Simulation summary

Ca4V3O10 (space group I4/mmm, no. 139), fixed Sr4V3O10 cell | r2SCAN meta-GGA | density of states N(E) averaged over approximately EF ± 0.4 eV: 0.316 states/eV per atom | spin polarization near the Fermi level: 93.43 % | maximum atom-resolved spin moment: 1.042 μ_B
chromium titanium aluminum carbide (space group P6_3/mmc, no. 194) | GGA-PBEsol | volume: 10.6 Å³ per atom
Ar (space group R-3m) | rev-vdW-DF2 | volume: 36.6 Å³ per atom
La2Rh3Al (space group R-3m) | GGA-PBEsol | a-axis lattice constant: 5.722 Å | c-axis lattice parameter: 11.78 Å | D_calc: 9.150 g/cc | mean nearest-neighbor separation: 2.670 Å
yttrium platinum borocarbide (space group I4/mmm, no. 139) | HSE06 hybrid DFT | E_form: -0.73 eV per atom
LiZn2ScO4 (space group Ama2, no. 40) | AM05 (remark: doubtful: it includes the strain energy of another functional's geometry) | energy per atom referenced to the I-42m atomic arrangement: 15.68 meV/atom
Au3In2 (space group P-3m1, no. 164) | r2SCAN meta-GGA | density of states N(E) averaged over approximately EF ± 0.2 eV: 0.257 states/eV per atom
Mg2Zn3Te2O3 (space group P1, no. 1) | MACE-MPA-0 (machine-learned potential) | GH: 24.28 GPa | Young's modulus (Voigt–Reuss–Hill average): 64.96 GPa | Poisson's ratio (Voigt–Reuss–Hill average): 0.338 | speed of sound (longitudinal, polycrystalline): 4.410 km s⁻¹ | polycrystalline transverse sound velocity: 2.183 km s⁻¹ | elastic Debye temperature θD: 279.1 K
Cu2ZnSi2 (space group C2/m, no. 12), -1% biaxial strain parallel to (001) | HSEsol | calculated band gap Eg: 0.00 eV
In2GeO2 (space group I4/mmm) | GGA-PBEsol | volume: 15.9 Å³ per atom
Ga2NSb (space group P3m1, no. 156) | r2SCAN meta-GGA | volume: 19.1 Å³ per atom
Sn3As4 (space group P-43m), at 3 GPa | r2SCAN meta-GGA | softest optical mode frequency at q = 0 (negative if unstable): 58.24 cm^-1
La5Y3Sb8 (space group R-3m, no. 166) | HSE06 hybrid DFT | E_form: -1.47 eV per atom
CoRuAl (space group I4mm, no. 107) | LDA (VWN) | density of states N(E) averaged over approximately EF ± 0.2 eV: 1.034 states/eV per atom | avg. Fermi velocity vF: 2.379 10⁵ m/s | spin polarization near the Fermi level: -9.28 % | maximum atom-resolved spin moment: 1.287 μ_B
zinc silicate-V (space group Imma, no. 74), +1.5% biaxial strain parallel to (001) | HSE06 hybrid DFT | calculated minimum direct band gap: 4.287 eV | E_strain: 3.503 meV/atom | average of the two in-plane principal stresses (tension taken as positive): 3.763 GPa [measured: unstrained Zn2SiO4 (willemite, R-3): band gap 5.4 eV]
BaCoC2O6 (space group R-3m, no. 166), ISPIN = 1 | optB86b-vdW (remark: doubtful: the cells may be in different spin or electronic states, so their differences needn't come from the stated change) | calculated band gap Eg: 0.00 eV
BeCd3Te4 (space group I-42m, no. 121) | HSE06 hybrid DFT | a-axis lattice constant: 6.329 Å | c-axis lattice parameter: 12.58 Å | D_calc: 5.646 g/cc | mean nearest-neighbor separation: 2.604 Å | shortest Cd–X distance (X in the first shell): 2.826 Å | longest Cd–neighbour distance in the first coordination sphere: 2.857 Å
C10H24P2O4 (space group C2/m, no. 12), uniaxially strained by -1% along [001] | r2SCAN+D3(BJ) | calculated minimum direct band gap: 3.826 eV
Mg7Sn (space group Fm-3m), +3% biaxial strain in the (001) plane | HSEsol | calculated band gap Eg: 0.00 eV
NaRhF6 (space group R-3) | GGA-PBEsol | density of states N(E) averaged over approximately EF ± 0.2 eV: 0.898 states/eV per atom | spin polarization near the Fermi level: -100 % | maximum atom-resolved spin moment: 1.190 μ_B
Mn2PtNiN (space group P4/mmm), at 10 GPa | PBEsol+DMFT | largest long-lived d-shell local moment in the paramagnetic state: 3.449 μ_B | instantaneous d-shell moment (maximum over sites): 3.637 μ_B
Na2InBiCl6 (space group R3, no. 146) | PET-OMat-S (machine-learned potential) (remark: without LO-TO splitting) | ω_max(Γ): 237 cm^-1
LiNi5 (space group R32) | DFT-LDA (remark: doubtful: it includes the strain energy of another functional's geometry) | total energy with respect to the P-62m structure: -8.61 meV/atom
MgSnP2O8 (space group C2/m) | HSE06 hybrid DFT | calculated band gap Eg: 4.93 eV
ZnMg3S4 (space group P-43m, no. 215) | GGA-PBEsol | Poisson's ratio (Voigt–Reuss–Hill average): 0.271 | speed of sound (longitudinal, polycrystalline): 4.578 km s⁻¹ | polycrystalline transverse sound velocity: 2.566 km s⁻¹ | elastic Debye temperature θD: 291.7 K
Pb5ZnS3Te3 (space group P3m1, no. 156) | evGW0@r2SCAN | calculated minimum direct band gap: 1.259 eV | median of the energy distribution of optical transitions: 3.002 eV
Ga2Te5 (space group Cmc21) | PET-MAD-S 1.6+D3(BJ) (machine-learned potential) (remark: without LO-TO splitting) | ω_max(Γ): 250 cm^-1
RuNiCu5Al (space group Pmm2, no. 25), P = 8 GPa | DFT-LDA | calculated band gap Eg: 0.00 eV
Pb2SeTe (space group Pmn2_1, no. 31) | rev-vdW-DF2 | E_form: -0.47 eV per atom
CrAg3 (space group Pm-3m, no. 221) | PET-OMat-S (machine-learned potential) | incompressibility: 80 GPa
CSe2 (space group P42/mnm), at 2 GPa | HSE06+D3 (remark: without LO-TO splitting) | ω_max(Γ): 1312 cm^-1
Ni4TiSi3 (space group Cmm2, no. 35) | RPA@r2SCAN (remark: doubtful: it includes the strain energy of another functional's geometry) | E_form: -0.32 eV per atom